1. Mn2Ni3Al (P-3m1): r2SCAN ⟨V_Bader⟩(Mn) 10.9 Å3, ⟨V_Bader⟩(Ni) 14.8 Å3, ⟨V_Bader⟩(Al) 6.5 Å3